Computed values

- LaMg5Sb4 [P-3m1, No. 164]: r2SCAN+rVV10 elastic constant (C11) 75.9 GPa, elastic constant (C12) 44.1 GPa, elastic constant (C13) 31.2 GPa, elastic constant (C33) 82.6 GPa, elastic constant (C44) 23.1 GPa, elastic constant (C14) 0.2 GPa
- Ac2NiO4 [I4/mmm, No. 139]: r2SCAN+U electron density of states mass 0.51 m_e, effective density of conduction states at 300 K 9.2e+18 per cm³, distance to the next conduction band of its spin 1.17 eV, hole mass 1.0 m_e, hole density of states mass 3.1 m_e, effective density of valence states at 300 K 1.3e+20 per cm³
- CoGaLaZn2 [P4/mmm, No. 123]: r²SCAN field gradient Vzz (La) -0.77 ×10²¹ V/m², field gradient's asymmetry (La) 0.00, quadrupole coupling size (La) 3.85 MHz, highest NQR line (La) 0.825 MHz, field gradient Vzz (Co) 1.56 ×10²¹ V/m², field gradient's asymmetry (Co) 0.00
- AuSc2Si [Amm2, No. 38]: r²SCAN mean Bader basin volume (Sc) 11.5 Å³, mean Bader basin volume (Au) 29.5 Å³, mean Bader basin volume (Si) 25.8 Å³
- In3MnNa3S8 [R-3m, No. 166]: r²SCAN electrons per atom (filled shells, Mn 3d) 5.3, band centre from the valence band top (filled shells, Mn 3d) -3.02 eV, electrons per atom (filled shells, In 5s) 0.9, band centre from the valence band top (filled shells, In 5s) -5.78 eV, electrons per atom (filled shells, In 5p) 1.5, electrons per atom (filled shells, S 3p) 4.8
- Al2ClIS2 [Cm, No. 8]: r2SCAN+rVV10 electron mass (along b) 0.21 m_e, electron mass (at 2° from c) 1.7 m_e, electron mass (at 2° from the normal to the bc plane) 18 m_e
- Br6KPuSr [P-31c, No. 163]: r2SCAN+rVV10 nearest neighbours (Pu–Br) 2.88 Å, nearest neighbours (Sr–Br) 3.03 Å, nearest neighbours (K–Br) 3.25 Å
- Co6Ge6Lu [P6/mmm, No. 191]: r²SCAN nearest neighbours (Co–Ge) 2.42 Å, nearest neighbours (Ge–Ge) 2.42 Å, nearest neighbours (Lu–Ge) 2.66 Å
- BiMg8Sn2 [C2/m, No. 12]: r²SCAN electrons per atom (filled shells, Bi 6p) 4.6, band centre from the Fermi level (filled shells, Bi 6p) -3.19 eV
- Ag8Sc [I4/mmm, No. 139]: r²SCAN colour CIELAB (L*) 78, colour CIELAB (a*) 13, colour CIELAB (b*) -10, colour CIELAB (C*) 17
- ordered LaIn0.8Al0.2 [P4/mmm, No. 123]: r²SCAN permittivity at 633 nm (ε1) -2.2, permittivity at 633 nm (ε2) 21
- HoNi10Si2 [P4/nmm, No. 129]: r²SCAN width of hyperbolic range 0.00 eV, mean interband ε2 from 800 to 2500 nm 50
- CsFeCl3·2H2O [Pcca, No. 54]: r2SCAN+U magnetic moment 0.00 μB/atom
- C13H14N2O5S [P-1, No. 2]: HSE theoretical least direct gap 3.39 eV, theoretical band gap with spin-orbit coupling 3.37 eV
- GaSiTi [Cmcm, No. 63]: r²SCAN bulk modulus 126 GPa
- NiAu5In4 [C2/m]: r²SCAN states at Fermi level with spin-orbit coupling 0.37 per eV per atom
- Hf2TiInC [P4/mmm]: r²SCAN unscreened plasma energy of free electrons 3.04 eV, lowest plasmon 16.22 eV, sunlight absorbed by an opaque piece 53 %, daylight through a 10 nm film 23 %, width of hyperbolic range 0.00 eV, mean interband ε2 from 800 to 2500 nm 19
- Ca8Ga2Si [C2/m, No. 12]: r²SCAN elastic constant (C44) 28.2 GPa, elastic constant (C55) 10.8 GPa, elastic constant (C66) 27.0 GPa, elastic constant (C15) -8.6 GPa, elastic constant (C25) 0.9 GPa, elastic constant (C35) -2.3 GPa
- C13H15N3S [Cc, No. 9]: r2SCAN+rVV10 electron mass (along b) 2.2 m_e, electron mass (along c) 14 m_e, electron mass (normal to the bc plane) 40 m_e
- BPtRh3 [C2/m, No. 12]: r²SCAN mean Bader charge (Rh) -0.02 e, mean Bader charge (Pt) -0.21 e, mean Bader charge (B) 0.26 e
- As2C2TiV3 [P3m1, No. 156]: r²SCAN interband ε2 (3 eV) 11, interband ε2 (5 eV) 14
- MgSc2Se3 [Immm, No. 71]: r²SCAN resistivity times mean free path along worst axis 39.7 ×10⁻¹⁶ Ω m²
- AlCHf3N [P-3m1, No. 164]: r²SCAN interband ε2 (3 eV) 14, interband ε2 (5 eV) 7.1
- CaCuGe2 [Cmcm]: r²SCAN interband ε2 (3 eV) 14, interband ε2 (5 eV) 7.9